First-principles data

| Formula | Space group | System | Functional | Remark | Result |
|---|---|---|---|---|---|
| 7 atomic planes of Ti-terminated cubic (rock-salt) TiN(111) sandwiched between two bcc Mo(110) electrodes | - | layers bottom-up, 10:9:10 surface cells, max. strain 0.9%, close-packed directions parallel | PBEsol + Landauer transport | the same calculation in r2SCAN missed its lab check on sharp joins of pure metals; an idealized interface | RA 2.33 fΩ m²; mean electron reflectivity 73.5 %; conductance per area from the Landauer formula 0.3160 ×10¹⁵ S/m² |
| Ru(EtCp)(dmpd) adsorbed on Ru(10-11) | - | dmpd: 2,4-dimethylpentadienyl | detailed balance with unit sticking on optB88-vdW//rev-vdW-DF2 | the same calculation in rev-vdW-DF2 missed its lab check on binding energies | desorption rate constant at 200 °C, log10(k/s⁻¹) -1.1; desorption rate constant at 300 °C, log10(k/s⁻¹) 2.2; desorption rate constant at 400 °C, log10(k/s⁻¹) 4.5 |
| C + Ge system (two neutral atoms in free space) | - | putative electronic ground state | scalar-relativistic r2SCAN | - | HOMO energy at 0.9 Å -8.23 eV; HOMO energy at 1 Å -8.35 eV; HOMO energy at 1.1 Å -7.97 eV; HOMO energy at 1.2 Å -7.54 eV; HOMO energy at 1.3 Å -7.17 eV; HOMO energy at 1.4 Å -6.82 eV |
| Mn substitution for Ni at the (011) TB in MnP-type NiSi | - | area per solute atom of 0.66 nm² | r2SCAN | not checked against measurements | ΔW_sep per solute atom (Rice-Wang), solute at the most stable site of either fracture surface, negative for embrittlement 0.11 eV; change in the Griffith work of interfacial separation due to the solute (most stable site on either fracture surface) 0.03 J m⁻²; free-surface segregation energy ΔE_seg^FS in NiSi, relative to the solute on a substitutional bulk site, for the most stable site on either fracture surface (negative = segregation favored) 0.03 eV |
| aqueous cleavage of the Si-C bond of Si(OH)3-CH2OH (a cluster model of a low-k film, as made or after a plasma) by water | - | alternative associative route rather than the lowest found, in neat water with 3 additional explicit waters | LC-ωPBE-D3(BJ)/SMD//B3LYP-D4 | this method missed its lab check | largest free energy barrier at 25 °C measured from the reactants or any preceding minimum 183.0 kJ/mol |
| gaseous Ga(AsH3) | - | name: (arsine)gallium | binary-encounter-Bethe (BEB) theory on Hartree-Fock orbitals with an ωB97M-V threshold | not checked against measurements | electron-impact ionisation rate coefficient for Maxwellian electrons at kT = 2 eV 2.8e-15 m³/s; electron-impact ionisation rate coefficient for Maxwellian electrons at kT = 3 eV 1e-14 m³/s; electron-impact ionisation rate coefficient for Maxwellian electrons at kT = 5 eV 3.4e-14 m³/s; electron-impact ionisation rate coefficient for Maxwellian electrons at kT = 10 eV 1.1e-13 m³/s |
| Al3Cu2 | P-3m1, No. 164 | v_Al defect, Al site, Wyckoff position 2d | RPBE + defect scattering theory | not checked against measurements | Tr(Δρ_0)/(3c) (c → 0) 9.51 μΩ cm per at.% |
| bare RuAl(110) | - | surface Ru atom (bonded to H, 6 Al and 4 Ru; level with the adsorbate-free surface's top heavy atom) beside intact adsorbed SiH3(NiPr2), coverage 1.00 per nm² | RPBE ΔSCF on r2SCAN+rVV10 geometries | its lab check passed, but had no case like this; at best metastable, as a reacted form is lower | Ru 3d5/2 core-level shift with respect to the substrate line -0.06 eV |
| H_i near the a-HfO2/a-InGa3Zn2O8 interface | - | distance to interface 2 = 0.6 Å, in a-InGa3Zn2O8, CN(O) = 1 at q = +1, CN(Ga) = 1 and CN(Hf) = 1 at q = -1 | TASK | one site in one model; one charge is only metastable; the same calculation in HSE06 missed its lab check | defect level (+1/0) above E_V of a-InGa3Zn2O8 4.74 eV |
| amorphous Al2O3 with 7.2 OH per nm² | - | reaction [C5H7O2]* + Hf(NMe2)4 → NMe2* + [C5H7O2]Hf(NMe2)3* (Hf(NMe2)4 = tetrakis(dimethylamido)hafnium) at a full inhibitor layer of acetylacetone (enol) (bound by Hacac + OH* → C5H7O2* + H2O; 3.6 per nm²), less one molecule per cell,, 1.11 nm² cell | HSE06-D3(BJ)//r2SCAN+rVV10 | not checked against measurements; an unconfirmed saddle; one patch of a glass that a learned potential made; the slab has a lower form | transition-state level, with the zero of energy at the separated reactants 1.80 eV; energy barrier with respect to the adsorbed state 2.59 eV |
| amorphous silicon nitride with 20 at.% incorporated H (SiN:H, simulated as Si44N62H26) | - | reaction Si-H + H2 → Si-H + H2 of one molecule with one Si-H bond, at one 1.47 Å bond picked as typical, with the attacked Si bonded to 1 H and 3 N, and the leaving H to 1 Si, in the product | r2SCAN+rVV10 | the glass is a bond-switching model | attacked-Si Bader charge 2.97 e; net atomic charge of the molecule's attacking H from Bader analysis -0.68 e |
| NHNH adsorbed on N/Ti-terminated TiN(100) | - | - | rev-vdW-DF2 | - | ΔE_ZPE,ads 0.06 eV; net charge of the adsorbed species by Bader analysis -0.72 e; work function change upon adsorption at one adsorbate per 1.07 nm² -0.21 eV; wavenumber of the stiffest harmonic adsorbate mode 3348 cm⁻¹ |